RPBE ΔSCF on r2SCAN+rVV10 geometries run on uncovered (110) face of tantalum, C atom (in C5H5Ru; bonded to H, 2 C and Ru; one of 5 alike) of the adsorbed product of the step RuCp2 → Ru(C5H5)* + C5H5*, surface concentration Γ = 0.81 nm⁻² (remark: not checked against measurements; the product may have lower forms) finished: work-function-corrected C 1s BE shift (adsorbate-free surface Φ added) relative to C bonded to H, 2 C and Ru in gas-phase Ru(C5H5)2 = -1.10 eV
HISS run on interstitial oxygen near the interface between amorphous HfO2 and the underlying amorphous InGaZnO4, z = 4.5 Å into a-InGaZnO4 (z = 0 at interface 2), nearest bonded atoms 2 O at q = +2, 1 In and 2 Zn at q = -2, εF = ε_VBM of a-InGaZnO4, μ set by molecular O2 (remark: one site in one model; not checked against measurements) finished: formation energy (q = 0) = 1.26 eV
PBEsol run on wurtzite-structure ZnO with 2.08% cation-site occupancy by tin and 2.08% charge-compensating metal-site vacancies, relaxed lattice parameters and positions (zero stress), one Zn46SnO48 SQS, no configurational averaging (remark: not checked against measurements; the gap is narrow, which makes responses unsure) finished: κ⊥ (static, perpendicular to c, fixed strain) = 10.41, static dielectric constant along c at fixed strain = 11.21
HSE06 run on silicon dangling bond back-bonded to three N atoms with an O atom added, near the interface of Si3N4 on the polar faces of GaN, amorphous Si3N4 on GaN(000-1) (N face), interface no. 2, 1.0 Å from the interface into the Si3N4 (remark: one site in one model; the site was built around H, so may be tight; a lower structure may be missing; the passivant also bonds to other atoms; its rebonding leaves an atom further out short of a bond; not checked against measurements) finished: O binding energy at fixed charge state q = +1 (free-atom reference, positive = bound) = 5.16 eV, binding energy with respect to free atomic oxygen (positive if favorable) for a Fermi level at the GaN valence band edge = 5.16 eV, O removal energy referenced to the free atom at EF = (Ec + Ev)/2 of GaN (positive if bound) = 5.16 eV
RPBE on r2SCAN+rVV10 geometries run on one strontium atom on an unsupported 1H-MoS2 monolayer with two neighbouring columns of sulfur removed (remark: the same calculation in r2SCAN+rVV10 missed its lab check) finished: ETS − E_free atom for penetration through the sheet = 1.72 eV, ETS for penetration vs. adatom on the pristine sheet = 2.42 eV
HSE06 on r2SCAN+rVV10 geometries run on Pbcn-phase Hf0.5Zr0.5O2 with Al and Ta substituting 6.25% and 6.25% of the cations, respectively, epitaxially strained to the (001) plane of the polar phase at -2% biaxial strain, in its own lowest-energy orientation, single Hf14Zr14Al2Ta2O64 SQS (remark: not checked against measurements) finished: computed E_gap (counting any defect levels) = 5.70 eV
r2SCAN+rVV10 run on zero-bias MIM junction of FE Hf0.5Zr0.5O2(111) (Pca2_1) with Ru(0001) on both sides, 6 cation planes thick, ordered alloy, hcp Ru strained to fit the film, abrupt single-domain model, polarization counted from cubic fluorite, with Nb in place of the metal of the electrode's first plane at its top interface, at the bottom electrode (remark: this method missed its lab check; includes any change in the interface's bonding) finished: change in electron barrier height on polarisation reversal (pointing away from the electrode minus towards it) = -0.25 eV, effective interfacial screening length = -0.031 Å
BEEF-vdW on rev-vdW-DF2 geometries run on clean Nb(110) single-crystal surface, ordered monolayer of the phosphonic acid C4H11O3P (R-PO(OH)2 → RPO3H* + ½ H2, R = butyl), packing density 4.34 molecules/nm², 1 per supercell (remark: not checked against measurements) finished: per-molecule reaction energy ΔEr (from the uncoated surface and gaseous reactant, ΔEr < 0 favorable) = -2.82 eV, work function of the surface without the monolayer = 4.68 eV
collision-limit rate theory on PBE0-D3(BJ)//ωB97X-D3(BJ) run on protolytic elimination of HF from Hf(NH2)2F2 + NH3 to form Hf(NH2)3F in the gas phase (remark: the same calculation in ωB97M-V missed its lab check on rates; no saddle was found, and the real rate may be far lower) finished: upper-bound log₁₀[k∞(100 °C)/(cm³ molec⁻¹ s⁻¹)] = -25.4, upper-bound log₁₀[k∞(200 °C)/(cm³ molec⁻¹ s⁻¹)] = -22.0, upper-bound log₁₀[k∞(300 °C)/(cm³ molec⁻¹ s⁻¹)] = -19.7, upper-bound log₁₀[k∞(400 °C)/(cm³ molec⁻¹ s⁻¹)] = -18.1
LAK on r2SCAN geometries run on amorphous Ga-Zn oxide (Ga:Zn = 5:1), Ga atom (bonded to 4 O; 2.11 Å from the defect) at an O vacancy holding one H (charge +1; as H on metal; the missing O was bonded to 3 Ga; nearest metals Ga at 1.8 Å, Ga at 2.1 Å, Ga at 2.9 Å, Ga at 3.1 Å and Ga at 3.7 Å) (remark: such values missed their lab check; a learned potential made the glass; includes a lasting rearrangement of the glass) finished: ⁷¹Ga quadrupole coupling constant (C_Q) = 31.6 MHz
PBEsol run on wurtzite-structure Zn0.67Mg0.33O with 4.17% cation-site occupancy by lanthanum and 2.08% charge-compensating metal-site vacancies, zero stress, single Zn29Mg16La2O48 SQS, lowest-energy unconstrained switching path found, 48 f.u. reversed (remark: not checked against measurements) finished: switching barrier Eb = 43.2 meV per formula unit
r2SCAN + transition-state theory run on interstitial H in amorphous In-Sn-Zn oxide (In:Sn:Zn = 1:1:1), 150-atom sample no. 6 (remark: a learned potential made the glass; the activation energy is too high, to judge by measurements on In-Ga-Zn oxides) finished: activation energy for defect diffusion (charge +1, 100–400 °C) = 1.25 eV, log10 of the frequency factor D0 for diffusion in cm²/s, charge +1, 100–400 °C = -1.5
HSE06 run on cubic Y2O3, F incorporated on the O sublattice next to N incorporated on the O sublattice, charge +1, spin 1/2, about C1 symmetry, nucleus: Y with 5 O at 2.21 to 2.32 Å and 1 N at 2.48 Å, 2.48 Å from the atom with the most spin finished: site spin magnetisation (Voronoi-cell integration) = 0.035 electrons, s-orbital spin population in the atom's PAW sphere = 0.003 electrons, p-projected spin magnetization within the atom's PAW sphere = 0.033 electrons, d-orbital spin population in the atom's PAW sphere = 0.026 electrons, f-projected spin magnetization within the atom's PAW sphere = 0.008 electrons
BEEF-vdW on rev-vdW-DF2 geometries run on clean Au(111) single-crystal surface, ordered monolayer of the amine C18H39N (R-NH2 → RNH2*, R = octadecyl), packing density 3.92 molecules/nm², 2 per supercell (remark: not checked against measurements; without the herringbone reconstruction) finished: work function of the surface without the monolayer = 5.39 eV
r2SCAN on HSE06 geometries run on monoclinic ZrO2 (space group P2_1/c), La incorporated on the Zr sublattice next to La incorporated on the Zr sublattice, charge -1, spin 1/2, about C1 symmetry, nucleus: O with 2 Zr at 2.18 Å and 1 La at 2.54 Å, with the most spin (remark: this charge is never the stable one; in a test radical the isotropic part was over 25% off the all-electron value) finished: isotropic ¹⁷O HFCC = -89.3 MHz, electron–nuclear dipolar coupling constant T for ¹⁷O (A∥ = A_iso + 2T) = -112 MHz
HSE06 run on defect complex V_In + 3 H near the heterointerface of an amorphous HfO2 film on amorphous In2O3, z = 3.0 Å into amorphous In2O3, with z = 0 at interface 1 (remark: one site in one model; includes a wider rearrangement of the stack; an unsure charge correction; not checked against measurements) finished: energy required to remove 3 H as free atoms, with EF at the VBM of amorphous In2O3 = 17.71 eV, total binding energy with respect to 3 isolated H atoms (positive = stable), Fermi level at the middle of the a-In2O3 band gap = 14.45 eV
HSE06 run on interstitial H in amorphous SnO2, mean over sites (remark: a learned potential made the glass; probably too shallow; leaves out levels buried in the valence band, so may be too shallow) finished: EKS − E_CBM for the occupied H level, q = -1 = -1.52 eV
r2SCAN on r2SCAN+rVV10 geometries run on LaAlO3 in the amorphous state, reaction Al-O + H2 → Al-H + H-O of one molecule with one Al-O bond, mean value for 3 representative bonds (remark: the same calculation in r2SCAN+rVV10 missed its lab check on reaction energies; a learned potential made the glass; the search is unsure in glasses with a metal; many such bonds gave no path; at some sites the attacked bond doesn't fully break) finished: ΔE_rxn (vs. free molecule + empty glass, negative = favourable) = 1.73 eV
harmonic transition-state theory on r2SCAN+rVV10//rev-vdW-DF2 run on reaction W(CH3)* → W* + CH3* on Si-terminated tetragonal WSi2(112) precovered with 4.8 CH per nm², 1.24 nm² surface supercell (remark: the same calculation in rev-vdW-DF2 missed its lab check on clean surfaces' barriers; the layer rearranges into a higher form than its reference, and a lower one may exist; the surface itself rearranges; only an estimate, as no saddle converged) finished: 300 °C reverse rate constant per site at unit coverages, log10(k/s⁻¹) = -3.1
r2SCAN+rVV10 on r2SCAN geometries run on (100)-oriented TiN with 22.4 × 10¹⁴ oxygen atoms/cm² added to its bare surface, recoil ejection of O from the surface, outermost surface O, 2-fold coordinated to Ti, kicked straight out along the normal, lateral cell area 0.71 nm², 0 K (remark: not checked against measurements) finished: energy to remove a neutral O atom to infinity without relaxation = 8.87 eV
PBEsol run on bare monoclinic HfO2(-111), band of the symmetric C-H stretch of CH3 bonded to N (the higher in wavenumber of 2 such; 2 modes per cell) at the reacting site after the step SiMe2(NMe2)2 → SiMe2(NMe2)* + NMe2*, 1.3 nm² cell (remark: not checked against measurements; the product may have lower forms) finished: infrared intensity per cell for polarization perpendicular to the surface = 30 km/mol
rev-vdW-DF2 run on HCHO adsorbed on Cl-precovered Rh(111) with 6.0 Cl atoms per nm², 1.01 nm² surface supercell (remark: this method missed its lab check on clean surfaces) finished: ΔE_ads (negative for stable adsorption) = -0.64 eV, shift in adsorption energy vs. the clean surface (positive if weaker) = 0.49 eV
DD-r2SCAN run on alpha-GaN, F incorporated on the N sublattice next to a vacancy on the Ga sublattice, ground-state configuration in each charge state (remark: not checked against measurements) finished: algebraically smallest eigenvalue of Pij, the elastic dipole tensor, in the -1 charge state with EF at the valence-band edge (positive if the crystal expands) = 5.1 eV, elastic dipole tensor, middle principal component, q = -1, EF at VBM, positive if the defect expands the lattice = 5.1 eV, maximum principal elastic dipole, charge -1, EF − E_VBM = 0 (positive for expansion) = 6.4 eV
HSE06-D3(BJ) on r2SCAN+rVV10 geometries run on a bilayer of SnSSe (Se-Sn-S from the bottom) on ZrS2 in AbC CaB stacking, sites lettered from the bottom, anions in capitals, strained to a common lattice (remark: not checked against measurements) finished: ΔV (top vacuum − bottom vacuum) = -243.5 mV